LaNi2In [P63/mmc], (11-20) surface, 11.0 Å film; HSE06 hybrid DFT; density of states within about 0.2 eV of the Fermi level: 0.516 states/eV per atom
CuNiZrSi2 [I-4m2], (100)-oriented surface, 7.4 Å film; HSE06 hybrid DFT; density of states within about 0.2 eV of the Fermi level: 0.467 states/eV per atom
TaFePt2 [I4/mmm], (100) surface, 3.8 Å film; r2SCAN meta-GGA; density of states within about 0.2 eV of the Fermi level: 0.872 states/eV per atom; largest spin moment on one atom: 3.217 μB
Sn3Se4 [C2/m], (001)-oriented surface, 18.6 Å film; vdW-DF2; density of states within about 0.2 eV of the Fermi level: 0.446 states/eV per atom
YB [Cmcm], (100)-oriented surface, 7.0 Å film; r2SCAN+D3(BJ); density of states within about 0.2 eV of the Fermi level: 0.616 states/eV per atom
Ge5Si4C [R3m]; r2SCAN meta-GGA; density of states within about 0.2 eV of the Fermi level: 0.049 states/eV per atom
Al2Ir3Mo [P4/mmm], (110)-oriented surface, 6.1 Å film; r2SCAN meta-GGA; density of states within about 0.2 eV of the Fermi level: 0.644 states/eV per atom
Au8Ag3, (100) film, about 13 Å thick ({510} on the underlying cubic axes), with Pt for the outermost Au; WC; density of states within about 0.2 eV of the Fermi level: 0.303 states/eV per atom
Zr3ZnN [Cmcm], (110) surface, 6.4 Å film; r2SCAN meta-GGA; density of states within about 0.2 eV of the Fermi level: 1.001 states/eV per atom
AlPdBaSi2 [I-4m2]; r2SCAN meta-GGA; density of states within about 0.2 eV of the Fermi level: 0.277 states/eV per atom
Co2Fe3 [I4/mmm]; DFT (PBEsol); density of states within about 0.2 eV of the Fermi level: 0.709 states/eV per atom; spin polarisation near the Fermi level: -59.68 %; largest spin moment on one atom: 2.715 μB
rocksalt indium monoselenide [Fm-3m]; HSE06 hybrid DFT; density of states within about 0.2 eV of the Fermi level: 0.455 states/eV per atom; mean Fermi velocity: 9.016 10⁵ m/s
Zr2Hf5N2 [C2/m], (010)-oriented surface, 4.4 Å film; HSE06 hybrid DFT; density of states within about 0.2 eV of the Fermi level: 0.392 states/eV per atom
NbW [Amm2]; r2SCAN meta-GGA; density of states within about 0.2 eV of the Fermi level: 0.633 states/eV per atom
Al3NiCa3Si2 [P-62m], (10-10)-oriented surface, 11.8 Å film; HSE06 hybrid DFT; density of states within about 0.2 eV of the Fermi level: 0.485 states/eV per atom
Pt2Co [I4/mmm], (100)-oriented surface, 6.7 Å film; vdW-DF-cx; density of states within about 0.2 eV of the Fermi level: 1.196 states/eV per atom; spin polarisation near the Fermi level: -49.63 %; largest spin moment on one atom: 2.094 μB
AuIn8Bi2, (100) film, about 8 Å thick (on the ordered crystal's own axes), with Ga for the outermost In; DFT (PBEsol); density of states within about 0.2 eV of the Fermi level: 0.513 states/eV per atom
PdNb3S6 [R-3]; HSE12s; density of states within about 0.2 eV of the Fermi level: 0.619 states/eV per atom
InTi2 [P63/mmc]; DFT-LDA; density of states within about 0.2 eV of the Fermi level: 1.387 states/eV per atom
FeN2 [Pnnm], (010) surface, 6.8 Å film; DFT (PBEsol); density of states within about 0.2 eV of the Fermi level: 0.783 states/eV per atom
Pd4P [I41/a], (110)-oriented surface, 7.2 Å film; v2-sregTM; density of states within about 0.2 eV of the Fermi level: 0.506 states/eV per atom
MoZrN [P4/nmm], (100)-oriented surface, 6.4 Å film; DFT-LDA; density of states within about 0.2 eV of the Fermi level: 0.907 states/eV per atom
Ga4PdPtSc2 [Amm2], (010)-oriented surface, 6.3 Å film; r2SCAN meta-GGA; density of states within about 0.2 eV of the Fermi level: 0.679 states/eV per atom
RhIr2Fe, thin (100)-oriented layer, about 8 Å thick ({110} on the underlying tetragonal axes), with Cr for the outermost Fe; HSE06 hybrid DFT; density of states within about 0.2 eV of the Fermi level: 0.682 states/eV per atom; spin polarisation near the Fermi level: 14.81 %; largest spin moment on one atom: 3.581 μB